Calculated properties

Crystal; Symmetry; System; Functional; Remark; Result; measured
intermetallic Mn2Fe3PdNi4; P4mm; -; MACE-MPA-0 (machine-learned potential); -; volume 12.3 Å³ per atom; -
hafnium aluminum carbide (Hf2Al3C4); P6_3/mmc; -; r2SCAN+SOC; -; density of states within about 0.4 eV of the Fermi level 0.095 states/eV per atom; -
CN3Ti4; Pmmm; -; GFN1-xTB (tight binding); -; "shear modulus (Hill average) 112.2 GPa; Young's modulus (Hill average) 291.5 GPa"; -
MgO8Te2Zn; P2; -; PET-OMat-S (machine-learned potential); -; volume 11.6 Å³ per atom; -
tin zinc telluride (SnZnTe2); R-3m; -; PET-OMat-S (machine-learned potential); -; "shear modulus (Hill average) 15.06 GPa; Young's modulus (Hill average) 40.56 GPa; elastic constant C11 64.70 GPa; elastic constant C12 35.63 GPa; elastic constant C13 31.47 GPa; elastic constant C33 71.14 GPa"; -
zinc-blende ZnS; F-43m; +2.4% biaxial strain in the (001) plane, other dimensions held; Stillinger-Weber (force field); -; "energy relative to the unstrained cell 10.72 meV/atom; mean in-plane stress, positive in tension 3.476 GPa"; -
As2BrIO2; P4mm; -; PBE+D3; doubtful; hole mass (harmonic mean over directions) 0.443 m_e; -
barium calcium titanium oxide (BaCaTi2O6); Amm2; -; DFT (PBEsol); -; static permittivity 37.5; -
CoAuAg6In4; Cm; -; PET-OMat-S (machine-learned potential); -; lowest optical phonon at the zone centre (negative if imaginary) 35.31 cm⁻¹; -
GaAlNP; P3m1; -1% biaxial strain in the (0001) plane; PET-OMAD-S+D3(BJ) (machine-learned potential); -; lowest optical phonon at the zone centre (negative if imaginary) 127.5 cm⁻¹; -
PbTiO3 (lead titanate); Amm2; in the PbZrO3 lattice; DFT (PBE); -; "mean distance to the nearest neighbour 1.974 Å; mean distance from the Ti site to its 6 nearest neighbours 2.136 Å"; -
magnesium mercury oxide (MgHgO2); P3m1; -; SevenNet-l3i5 (machine-learned potential); -; volume 15.3 Å³ per atom; -
InPtAgGa; F-43m; -; MACE-MPA-0 (machine-learned potential); -; energy of formation -0.05 eV per atom; -
Ga4TeSeS2; P3m1; -2.4% biaxial strain in the (0001) plane; PBEsol0; -; calculated smallest direct gap 1.616 eV; -
C14GeSn; P-4m2; (001) in-plane biaxial strain of +0.5%; GFN1-xTB (tight binding); -; calculated band gap 3.62 eV; -
rock salt hafnium carbide; Fm-3m; -; AM05; -; density of states within about 0.2 eV of the Fermi level 0.143 states/eV per atom; -
alpha-germanium telluride; -; -; DFT (PBEsol); -; lowest optical phonon at the zone centre (negative if imaginary) 77.69 cm⁻¹; -
NaBiS2 (sodium bismuth sulfide); I4_1/amd; ε_[100] = +1.2%, uniaxial; DFT (LDA); -; volume 22.4 Å³ per atom; -
cadmium cobalt oxide (CdCoO2); Cmmm; -; DFT (PBE); -; energy of formation -0.59 eV per atom; -
hafnium molybdenum titanium oxide (HfMoTi2O8); Cmmm; -; optB88-vdW; doubtful: it includes the strain energy of another functional's geometry; energy of formation -3.24 eV per atom; -
As4S4TeSe; Imm2; +1.5% uniaxial strain along [100]; r2SCAN+D3(BJ); -; "energy relative to the unstrained cell 1.324 meV/atom; uniaxial stress, positive in tension 1.045 GPa"; -
rutile (titanium dioxide); -; -2.4% [001] uniaxial strain, lateral dimensions fixed; DFT (r2SCAN); doubtful; mean electron mass 0.83 electron masses; unstrained TiO2 (anatase, I41/amd): electron mass 1 m_e (approximate)
InGa3Se3S; P3m1; -; PET-MAD-S 1.6+D3(BJ) (machine-learned potential); -; energy of formation -0.69 eV per atom; -
molybdenum chromium nitride (Mo7CrN8); Cm; (001) in-plane biaxial strain of -1%; DFT (PBE); -; "longest distance from Cr to its first shell of neighbours 2.198 Å; strain normal to the (001) plane 0.639 %"; -